Simulation summary

Q: What does r²SCAN give for Ti3In (space group P21/m, monoclinic)?
A: The largest atomic moment is 1.16 μB, the magnetisation is 0.00 T, the size of the spin polarisation at Fermi level is 0.00 % and the lead of parallel spins over the best other order is -22 meV per magnetic atom.

Q: What does r²SCAN give for CoSn3 (space group I41/acd)?
A: The largest atomic moment is 0.99 μB, the magnetisation is 0.00 T, the size of the spin polarisation at Fermi level is 0.00 % and the lead of parallel spins over the best other order is -30 meV per magnetic atom.

Q: What does r2SCANh give for ZrTi3In2N2 (space group P3m1, trigonal)?
A: The largest atomic moment is 0.09 μB and the magnetisation is 0.03 T.

Task: estimate the r²SCAN result for Gd24BiGa7O48 (space group Cm) (remark: the magnetic order is undecided).
Answer: largest atomic moment 6.86 μB, magnetisation 0.00 T and lead of parallel spins over the best other order -3 meV per magnetic atom

Task: estimate the r²SCAN result for UHf2N4 (space group Cmcm).
Answer: largest atomic moment 1.36 μB, magnetisation 0.00 T and lead of parallel spins over the best other order -28 meV per magnetic atom

Q: What does r2SCAN+rVV10 give for SrCo2F6 (space group P-31m) (remark: the magnetic order is undecided)?
A: The largest atomic moment is 2.62 μB, the magnetisation is 0.55 T and the lead of parallel spins over the best other order is 0.0 meV per magnetic atom.

Q: What does r²SCAN give for TiCrC2 (space group P63/mmc, hexagonal)?
A: The largest atomic moment is 0.65 μB, the magnetisation is 0.00 T, the size of the spin polarisation at Fermi level is 0.00 % and the lead of parallel spins over the best other order is -7 meV per magnetic atom.

Q: What does r²SCAN give for Sc4NiAl (space group F-43m, cubic)?
A: The largest atomic moment is 0.12 μB, the magnetisation is 0.07 T, the size of the spin polarisation at Fermi level is 6 % and the lead of parallel spins over the best other order is 4 meV per magnetic atom.

Q: What does r2SCAN+U give for Ca2CrO4 (space group Pnma, orthorhombic) (remark: the magnetic order is undecided)?
A: The largest atomic moment is 1.51 μB, the magnetisation is 0.23 T and the lead of parallel spins over the best other order is 0.0 meV per magnetic atom.

Task: estimate the r²SCAN result for FeIrO4 (space group Cmmm, orthorhombic).
Answer: largest atomic moment 3.72 μB, magnetisation 0.58 T and lead of parallel spins over the best other order 5 meV per magnetic atom

Task: estimate the r²SCAN result for La3Hg (space group P63/mmc) (remark: the magnetic order is undecided).
Answer: largest atomic moment 0.13 μB, magnetisation 0.06 T, size of the spin polarisation at Fermi level 22 % and lead of parallel spins over the best other order 2 meV per magnetic atom

Task: estimate the r²SCAN result for Ta2VC3 (space group C2/m, monoclinic).
Answer: largest atomic moment 0.83 μB, magnetisation 0.00 T, size of the spin polarisation at Fermi level 0.00 % and lead of parallel spins over the best other order -27 meV per magnetic atom

Q: What does r²SCAN give for 1T-LiTiS2 (space group P-3m1) (remark: the magnetic order is undecided)?
A: The largest atomic moment is 0.67 μB, the magnetisation is 0.16 T, the size of the spin polarisation at Fermi level is 37 % and the lead of parallel spins over the best other order is 2 meV per magnetic atom.

Task: estimate the r²SCAN result for UNiB4 (space group I4/mmm, tetragonal).
Answer: largest atomic moment 1.75 μB, magnetisation 0.00 T, size of the spin polarisation at Fermi level 0.00 % and lead of parallel spins over the best other order -5 meV per magnetic atom

Task: estimate the r²SCAN result for Ti4GaN2 (space group P63/mmc, hexagonal) (remark: the magnetic order is undecided).
Answer: largest atomic moment 0.21 μB, magnetisation 0.00 T, size of the spin polarisation at Fermi level 0.00 % and lead of parallel spins over the best other order -2 meV per magnetic atom

Task: estimate the r²SCAN result for Ba4Ir2O9 (space group P321) (remark: the magnetic order is undecided).
Answer: largest atomic moment 0.82 μB, magnetisation 0.00 T and lead of parallel spins over the best other order -2 meV per magnetic atom